Calculated properties

Formula & Symmetry & System & Theory & Remark & Result \\
\hline
orthorhombic Sn$_{2}$RbCl$_{5}$ & Fmmm, #69 & Au dopant on a Sn site, 1 out of 8 & r2SCAN & - & lattice constant a 11.50 Å; lattice constant b 11.61 Å; lattice constant c 14.33 Å; mean distance from the doped site to its 8 nearest neighbours 3.133 Å; change in volume per atom 1.696 % \\
Ru3Ni & P-6m2 & - & EV93 & - & theoretical band gap 0.0 eV \\
rhombohedral Mg$_{2}$SeTe & R3m, #160 & (11$\bar{2}$0) facet, 19.7 Å slab & revTPSS & - & electron affinity 3.4 eV \\
RbLiCl2 & P4/nmm & (100) surface, 9.4 Å film & PET-MAD-S 1.6 (machine-learned potential) & - & surface energy 0.2 J/m2 \\
YbPdBi & F-43m & (110) surface, 11.7 Å film & PBEsol & - & work function 3.8 eV \\
trigonal ZnCoLa & P31m, #157 & neutral interstitial Ar, 27-atom cell, chemical potentials of the pure elements & HSE06 & doubtful: it includes the strain energy of another functional's geometry & formation energy 3.9 eV \\
CsAcS2 & R3m & neutral Ac-on-Cs antisite, 28-atom cell & TASK & - & largest spin moment on one atom 0.399 μB \\
orthorhombic SnCuScS$_{3}$ & Cmc2$_{1}$, #36 & (110) facet, 10.8 Å slab & TM & - & ionization energy 5.1 eV \\
monoclinic MoHf$_{2}$SnS$_{8}$ & C2/m, #12 & neutral interstitial Li, 24-atom supercell & HSE06 & doubtful: a missing or small moment may come from starting with too little spin, or none & density of states within about 0.4 eV of the Fermi level 0.234 states/eV per atom \\
orthorhombic AgAuBaF12 & Pmm2 & - & HSE06+D3 & - & density 4.265 g/cm³; mean distance to the nearest neighbour 1.949 Å; lattice constant a 5.869 Å; lattice constant b 6.779 Å; lattice constant c 6.557 Å; mean distance from Au to its 6 nearest neighbours 1.904 Å \\
tetragonal Ru$_{4}$NbTa$_{3}$ & P4/mmm, #123 & Pt dopant on a Ru site (site 4 of 4), doped with 6.25% platinum & SOGGA & - & density of states within about 0.4 eV of the Fermi level 0.802 states/eV per atom \\
trigonal Ir$_{2}$BaO$_{6}$ & P$\bar{3}$1m, #162 & neutral O interstitial, 27-atom cell, chemical potentials of the pure elements & PBEsol & - & formation energy 0.7 eV \\
orthorhombic SrBa$_{2}$Ge$_{6}$ & Immm, #71 & Ta dopant on a Sr site, 1 out of 4 & r2SCAN & - & mean distance from the doped site to its 12 nearest neighbours 3.045 Å; change in volume per atom -2.297 % \\
tetragonal TlNaO$_{2}$ & I4$_{1}$/amd, #141 & Zn dopant on a Na site, 1 out of 8 & r²SCAN+D3(BJ)+SOC & doubtful: it includes the strain energy of another functional's geometry & substitution energy 1.1 eV \\
hexagonal Ni$_{3}$Ru$_{3}$GeSi$_{2}$ & P$\bar{6}$2m, #189 & - & OFR2 & - & volume 12 Å³/atom \\
rhombohedral Cu$_{2}$YMg$_{2}$Ge$_{2}$ & R$\bar{3}$m, #166 & (11$\bar{2}$0) facet, 8.4 Å slab & HSE06 & - & density of states within about 0.2 eV of the Fermi level 0.162 states/eV per atom \\